Calculated properties

We ran HISS on the Ca_{i} defect in c-Si (total magnetic moment 1 μB for q = +1 and 2 μB for q = 0) (remark: the spin is unsure; depends on the cell's size; such barriers missed their lab check, and real ones can be far lower) and found that its Marcus barrier height for electron trapping at the defect with charge +1 is 0.01 eV. When the B_{i} defect in m-HfO2 (total magnetic moment 1 μB for q = 0 and 0 μB for q = -1) is calculated with r²SCAN (remark: one charge is never the lowest (negative U); one vibration describes it poorly; the host also self-traps holes; such barriers missed their lab check, and real ones can be far lower), the Marcus barrier height for hole trapping at the defect with charge -1 is 1.46 eV. We ran r²SCAN on Se on Ge's site in diamond-cubic Ge (space group Fd-3m) (net spin 0 μB at charge +2 and 1 μB at charge +1) (remark: such barriers missed their lab check, and real ones can be far lower) and found that its Marcus barrier height for electron trapping at the defect with charge +2 is 1.90 eV, its classical barrier for hole capture at charge state +1 (configuration-coordinate diagram) is 0.01 eV and its Marcus barrier height for hole trapping at the defect with charge +1 is 0.01 eV. We ran HSE on the V_{O}–V_{O} pair in wurtzite ZnO (total magnetic moment 1 μB for q = +3 and 0 μB for q = +2) (remark: one charge is never the lowest (negative U); the pair isn't bound at some charges; such barriers missed their lab check, and real ones can be far lower) and found that its Marcus barrier height for electron trapping at the defect with charge +3 is 0.30 eV, its classical barrier for hole capture at charge state +2 (configuration-coordinate diagram) is 0.10 eV and its Marcus barrier height for hole trapping at the defect with charge +2 is 0.09 eV.